Bi2Ca4Te (space group I-42d, No. 122)
functional: r2SCAN+rVV10 and r2SCAN
remark: signs depend on the cell's orientation
d14: 9.9 pC/N
d36: 11.4 pC/N

AsCuO2 (space group C2, No. 5)
functional: r2SCAN meta-GGA
remark: signs depend on the cell's orientation
piezoelectric stress coefficient e14: 0.00 C/m2
piezoelectric stress coefficient e16: -0.02 C/m2
piezoelectric stress coefficient e21: 0.54 C/m2
piezoelectric stress coefficient e22: 0.69 C/m2
piezoelectric stress coefficient e23: 0.32 C/m2
piezoelectric stress coefficient e25: 0.06 C/m2

CuN2O6 (space group P-1, No. 2)
functional: r2SCAN+rVV10
remark: without LO-TO splitting
highest optical phonon frequency at Γ: 1454 cm^-1

AuCsS (space group Cmcm, No. 63)
functional: r2SCAN+rVV10
mass-specific isochoric heat capacity at 298 K: 0.196 J/(g K)

BO4SrY (space group Pnma, No. 62), n-type carriers
functional: r2SCAN with spin–orbit coupling
peak thermoelectric power factor per relaxation time at 600 K for a thermopower magnitude of 100 μV/K or more: 9.6 ×10¹⁰ W/(m K² s)

Ba4P2Pd (space group I-42d, No. 122)
functional: r2SCAN and r2SCAN+rVV10
largest linear electro-optic coefficient: 1.88 pm/V
largest EO figure of merit n³r: 56.3 pm/V
highest n³r normalized by the relative permittivity in the field direction: 1.85 pm/V

BaC2Ca2F2O6 (space group Cmcm, No. 63)
functional: r2SCAN meta-GGA
peak center of the strongest Raman line: 1082 cm^-1
percentage of the total Raman spectral area in the strongest line: 20
scattering efficiency of the strongest Raman line: 26 ×10⁻⁹ per cm per sr
Raman efficiency summed over all modes: 130 ×10⁻⁹ per cm per sr
average electronic dielectric constant: 2.57

Sc3CoC4 (space group Immm)
functional: r2SCAN meta-GGA
remark: without LO-TO splitting
highest optical phonon frequency at Γ: 1065 cm^-1

CsMgH3 (space group R-3m), electrons
functional: HSE06 with spin–orbit coupling
600 K Seebeck coefficient when doped to 1e+18 carriers per cubic centimeter: -459 uV/K
600 K Seebeck coefficient when doped to 1e+19 carriers per cubic centimeter: -265 uV/K
600 K Seebeck coefficient when doped to 1e+20 carriers per cubic centimeter: -100 uV/K

irarsite (AsIrS) (space group P2_13, No. 198)
functional: r2SCAN meta-GGA
wavenumber of the most intense infrared band: 278 cm^-1
highest infrared intensity among the vibrational modes: 215 km/mol
IR intensity summed over all modes: 565 km/mol
ω_LO,max: 393 cm^-1

K3O6Sb2Sc (space group P-3m1, No. 164)
functional: r2SCAN meta-GGA
average vibrational frequency of the potassium atoms: 139 cm^-1
average vibrational frequency of the scandium atoms: 264 cm^-1
average vibrational frequency of the antimony atoms: 183 cm^-1
average vibrational frequency of the oxygen atoms: 370 cm^-1

LaAgOTe (space group P4/nmm), electrons
functional: r2SCAN with spin–orbit coupling
300 K Seebeck coefficient when doped to 1e+18 carriers per cubic centimeter: -664 uV/K
300 K Seebeck coefficient when doped to 1e+19 carriers per cubic centimeter: -466 uV/K
300 K Seebeck coefficient when doped to 1e+20 carriers per cubic centimeter: -269 uV/K
300 K Seebeck coefficient when doped to 1e+21 carriers per cubic centimeter: -99 uV/K